crystal	symmetry	case	functional	remark	result	experimental value
CsSbN	C2/m	-	PET-OMAD-S (machine-learned potential)	-	cell volume per atom 37.2 A^3/atom	-
rock-salt zirconium carbide	-	+2% uniaxial strain along [111], other dimensions held	DFT (r2SCAN)	without LO-TO splitting	highest-frequency Γ mode without LO–TO splitting 397 cm-1	unstrained ZrC (Fm-3m): zone-centre TO phonon 13 THz (zone-centre optical mode, TO and LO not distinguished)
Cu3RbO2	P-3m1	-	DFT-PBEsol	without LO-TO splitting	highest-frequency Γ mode without LO–TO splitting 630 cm-1	-
VRb2I3F	Immm	on the lattice of K2VI3F	DFT (r2SCAN)	-	largest atomic spin magnetic moment 2.405 μ_B	-